We ran r2SCAN+rVV10 on K₂NiAs₂ (Cmcm) and found that its energy separation between the two highest valence bands is 0.61 eV.
We ran r2SCAN+rVV10 on YBiTe₃ (R3m) and found that its energy separation between the two highest valence bands is 0.20 eV.
When HfTiO4 (P-1) is calculated with r2SCAN, the energy separation between the two highest valence bands is 0.02 eV.
When C₁₄H₁₄O₆ (P-1) is calculated with r2SCAN+rVV10, the energy separation between the two highest valence bands is 0.24 eV.
When Cs₂Zn₅(HPO₄)₆·4H₂O (P-1) is calculated with r2SCAN+rVV10, the energy separation between the two highest valence bands is 0.01 eV.
When TbMoB4 (Pbam) is calculated with r2SCAN, the energy separation between the two highest valence bands is 0.00 eV.
When K2PtBr4 (P4/mmm) is calculated with r2SCAN+rVV10, the energy separation between the two highest valence bands is 0.00 eV.
We ran r2SCAN+rVV10 on Rb2BaSrBr6 (P21/c) and found that its energy separation between the two highest valence bands is 0.00 eV.
We ran r2SCAN on RbKCdF₄ (I4mm) and found that its energy separation between the two highest valence bands is 0.07 eV.
We ran r2SCAN on NaPdF₃ (P2₁/m) and found that its energy separation between the two highest valence bands is 0.69 eV.
When BaMg5As4 (P-3m1) is calculated with r2SCAN, the energy separation between the two highest valence bands is 0.17 eV.
We ran r2SCAN on CaNH (Pnma) and found that its energy separation between the two highest valence bands is 0.23 eV.